First-principles data

Q: What does optB88-vdW on rev-vdW-DF2 geometries give for an ordered monolayer of the thiol C18H38S (R-SH → RS* + ½ H2, R = octadecyl) on clean Ti(0001) (coverage 4.49 molecules nm⁻², 1 per surface cell) (remark: not checked against measurements; r2SCAN+rVV10's magnetism here may be an artefact; noisy by about 0.05 eV)?
A: The substrate work function before coating is 4.58 eV.

Task: estimate the optB88-vdW on rev-vdW-DF2 geometries result for an ordered monolayer of the alkyne C10H18 (R-C≡CH → RCC* + ½ H2, R = octyl) on uncoated NiAl(110) substrate (coverage 4.33 molecules nm⁻², 1 per surface cell) (remark: not checked against measurements; noisy by about 0.05 eV).
Answer: substrate work function before coating 4.91 eV

Q: What does optB88-vdW on rev-vdW-DF2 geometries give for an ordered monolayer of the thiol C4H10S (R-SH → RS* + ½ H2, R = butyl) on bare β-Mo2N(001) (3.69 molecules per nm², 2 per cell) (remark: not checked against measurements; r2SCAN+rVV10's magnetism here may be an artefact; noisy by about 0.05 eV)?
A: The substrate work function before coating is 4.15 eV.

Q: What does optB88-vdW on rev-vdW-DF2 geometries give for an ordered monolayer of the alkyne C8H6 (R-C≡CH → RCC* + ½ H2, R = phenyl) on clean Co(0001) (coverage 3.17 molecules nm⁻², 1 per surface cell) (remark: not checked against measurements; noisy by about 0.05 eV)?
A: The substrate work function before coating is 5.24 eV.

Task: estimate the optB88-vdW on rev-vdW-DF2 geometries result for an ordered monolayer of the thiol C6H6S (R-SH → RS* + ½ H2, R = phenyl) on clean Ni(111) (coverage 3.85 molecules nm⁻², 2 per surface cell) (remark: not checked against measurements; noisy by about 0.05 eV).
Answer: substrate work function before coating 5.39 eV

Task: estimate the BEEF-vdW on rev-vdW-DF2 geometries result for an ordered monolayer of the carboxylic acid C19H38O2 (R-COOH → RCOO* + ½ H2, R = octadecyl) on bare Al(111) (3.63 molecules per nm², 1 per cell) (remark: not checked against measurements).
Answer: substrate work function before coating 4.29 eV